Simulation summary

With r²SCAN, we obtain for a neutral Zn-on-Zr antisite (13-fold site) in Zr6FeZn in C2/m (32-atom cell) an average displacement of first-nearest-neighbor atoms away from the defect site of -0.052 Å and a maximum host-atom displacement of 0.210 Å. With r²SCAN, we obtain for neutral antisite zirconium on the aluminum sublattice in Zr<sub>3</sub>CoPtNiAl<sub>3</sub> in #143 (27-atom cell) an average displacement of first-nearest-neighbor atoms away from the defect site of 0.069 Å and a maximum host-atom displacement of 0.232 Å. Calculations on a neutral Zn vacancy (site 1 of 4) in CdZnSeTe in P1 (32-atom cell) with r²SCAN yield an average displacement of first-nearest-neighbor atoms away from the defect site of -0.172 Å and a maximum host-atom displacement of 0.283 Å. Calculations on a neutral vacant chromium site in Na<sub>2</sub>CrO<sub>4</sub> in #121 (28-atom cell) with r²SCAN yield an average displacement of first-nearest-neighbor atoms away from the defect site of -0.499 Å and a maximum host-atom displacement of 0.778 Å. With r²SCAN, we obtain for a neutral vacant scandium site in ScAg<sub>2</sub>Zn in #99 (32-atom cell) an average displacement of first-nearest-neighbor atoms away from the defect site of -0.050 Å and a maximum host-atom displacement of 0.165 Å. With r²SCAN, we obtain for the point defect Vac_I^{×} (5-fold site) in Rb2PdI6 in I4/m, No. 87 (36-atom cell) an average displacement of first-nearest-neighbor atoms away from the defect site of 0.051 Å and a maximum host-atom displacement of 0.221 Å. Calculations on neutral antisite gallium on the palladium sublattice in PdGa<sub>5</sub> in #140 (24-atom cell) with r²SCAN yield an average displacement of first-nearest-neighbor atoms away from the defect site of 0.054 Å and a maximum host-atom displacement of 0.070 Å. Calculations on a neutral vacant aluminum site (next to 3 Al and 7 Mg) in BaMg<sub>7</sub>Al<sub>5</sub> in #8 (26-atom cell) with r²SCAN yield an average displacement of first-nearest-neighbor atoms away from the defect site of -0.015 Å and a maximum host-atom displacement of 0.087 Å. With r²SCAN, we obtain for neutral antisite tin on the gallium sublattice (site 1 of 2) in ZnGa<sub>2</sub>SnN<sub>4</sub> in #82 (40-atom cell) an average displacement of first-nearest-neighbor atoms away from the defect site of 0.109 Å and a maximum host-atom displacement of 0.110 Å. With r²SCAN, we obtain for a neutral Ga-on-Ti antisite in TiGa6 in P63/mmc (28-atom cell) an average displacement of first-nearest-neighbor atoms away from the defect site of 0.025 Å and a maximum host-atom displacement of 0.133 Å. Calculations on neutral antisite tin on the nickel sublattice in NiSn<sub>2</sub> in #225 (24-atom cell) with r²SCAN yield an average displacement of first-nearest-neighbor atoms away from the defect site of 0.202 Å and a maximum host-atom displacement of 0.202 Å. With r²SCAN, we obtain for a neutral vacant selenium site in ZnIn<sub>2</sub>Se<sub>4</sub> in #111 (28-atom cell) an average displacement of first-nearest-neighbor atoms away from the defect site of -0.106 Å and a maximum host-atom displacement of 0.575 Å. With r²SCAN, we obtain for neutral antisite molybdenum on the niobium sublattice in Ta<sub>2</sub>NbMo<sub>3</sub> in #123 (24-atom cell) an average displacement of first-nearest-neighbor atoms away from the defect site of -0.020 Å and a maximum host-atom displacement of 0.020 Å. Calculations on a neutral vacant ruthenium site in RuRh<sub>5</sub>Pd<sub>2</sub> in #139 (32-atom cell) with r²SCAN yield an average displacement of first-nearest-neighbor atoms away from the defect site of -0.031 Å and a maximum host-atom displacement of 0.058 Å. Calculations on neutral antisite arsenic on the gallium sublattice (next to 2 As and 2 Sb) in Ga<sub>2</sub>Al<sub>6</sub>As<sub>5</sub>Sb<sub>3</sub> in #8 (32-atom cell) with r²SCAN yield an average displacement of first-nearest-neighbor atoms away from the defect site of 0.131 Å and a maximum host-atom displacement of 0.404 Å. With r²SCAN, we obtain for neutral antisite aluminum on the scandium sublattice (site 3 of 3) in Sc<sub>3</sub>In<sub>3</sub>AlN<sub>7</sub> in #160 (42-atom cell) an average displacement of first-nearest-neighbor atoms away from the defect site of -0.097 Å and a maximum host-atom displacement of 0.098 Å. With r²SCAN, we obtain for a neutral vacant gold site (next to 6 Ag and 6 Au) in Au<sub>2</sub>Ag<sub>7</sub>InSn<sub>2</sub> in #156 (48-atom cell) an average displacement of first-nearest-neighbor atoms away from the defect site of -0.053 Å and a maximum host-atom displacement of 0.170 Å. With r²SCAN, we obtain for a neutral vacant phosphorus site (site 2 of 2) in ordered GaP<sub>0.6</sub>As<sub>0.4</sub> in #44 (50-atom cell) an average displacement of first-nearest-neighbor atoms away from the defect site of -0.126 Å and a maximum host-atom displacement of 0.496 Å. Calculations on a neutral vacant selenium site (site 4 of 4) in Ge<sub>8</sub>S<sub>3</sub>Se<sub>4</sub>Te in #6 (32-atom cell) with r²SCAN+rVV10 yield an average displacement of first-nearest-neighbor atoms away from the defect site of -0.427 Å and a maximum host-atom displacement of 0.532 Å. Calculations on a neutral W vacancy in W2MoCrN4 in P-6m2 (32-atom cell) with r²SCAN yield an average displacement of first-nearest-neighbor atoms away from the defect site of -0.013 Å and a maximum host-atom displacement of 0.116 Å. Calculations on neutral antisite manganese on the palladium sublattice in MnPdO<sub>4</sub> in #14 (36-atom cell) with r²SCAN yield an average displacement of first-nearest-neighbor atoms away from the defect site of -0.081 Å and a maximum host-atom displacement of 0.121 Å. Calculations on a neutral As-on-Ni antisite (site 1 of 2) in Zr2TiPd2Ni2As4 in P1 (33-atom cell) with r²SCAN yield an average displacement of first-nearest-neighbor atoms away from the defect site of 0.154 Å and a maximum host-atom displacement of 0.586 Å. Calculations on a neutral vacant antimony site (next to 3 Al and 1 Ga) in Ga<sub>5</sub>Al<sub>2</sub>As<sub>5</sub>Sb<sub>2</sub> in #8 (42-atom cell) with r²SCAN yield an average displacement of first-nearest-neighbor atoms away from the defect site of -0.275 Å and a maximum host-atom displacement of 0.514 Å. With r²SCAN, we obtain for a neutral vacant germanium site (site 3 of 3) in Si<sub>2</sub>CGe in #25 (48-atom cell) an average displacement of first-nearest-neighbor atoms away from the defect site of -0.251 Å and a maximum host-atom displacement of 0.415 Å. Calculations on a neutral vacant selenium site (site 3 of 5) in HfPt<sub>4</sub>Se<sub>10</sub> in #164 (45-atom cell) with r²SCAN+D3(BJ) yield an average displacement of first-nearest-neighbor atoms away from the defect site of 0.001 Å and a maximum host-atom displacement of 0.137 Å. With GGA-PBEsol, we obtain for a neutral V vacancy in Zr2VCo3 in R-3m (24-atom cell) an average displacement of first-nearest-neighbor atoms away from the defect site of 0.011 Å and a maximum host-atom displacement of 0.050 Å. With r²SCAN, we obtain for neutral antisite titanium on the silicon sublattice in Ti<sub>4</sub>SiN<sub>2</sub> in #63 (42-atom cell) an average displacement of first-nearest-neighbor atoms away from the defect site of 0.029 Å and a maximum host-atom displacement of 0.094 Å. With r²SCAN+D3(BJ), we obtain for the point defect v_{S}^{0} (site 2 of 4) in S8Ta2VW in #44 (24-atom cell) an average displacement of first-nearest-neighbor atoms away from the defect site of 0.115 Å and a maximum host-atom displacement of 0.445 Å. Calculations on neutral antisite gallium on the indium sublattice (site 1 of 2) in Sc<sub>2</sub>In<sub>3</sub>GaN<sub>6</sub> in #12 (36-atom cell) with r²SCAN yield an average displacement of first-nearest-neighbor atoms away from the defect site of -0.094 Å and a maximum host-atom displacement of 0.240 Å. Calculations on a neutral vacant nitrogen site (site 4 of 5) in Hf<sub>8</sub>CN<sub>7</sub> in #10 (32-atom cell) with r²SCAN yield an average displacement of first-nearest-neighbor atoms away from the defect site of 0.028 Å and a maximum host-atom displacement of 0.066 Å. With rVV10, we obtain for a neutral vacant tellurium site (next to 1 Mo and 2 V) in Mo<sub>3</sub>VS<sub>4</sub>Te<sub>4</sub> in #44 (24-atom cell) an average displacement of first-nearest-neighbor atoms away from the defect site of 0.070 Å and a maximum host-atom displacement of 0.161 Å. Calculations on a neutral vacant tellurium site (next to 2 Cd and 2 Hg) in CdHg<sub>2</sub>SeTe<sub>2</sub> in #44 (30-atom cell) with r²SCAN yield an average displacement of first-nearest-neighbor atoms away from the defect site of -0.225 Å and a maximum host-atom displacement of 0.980 Å.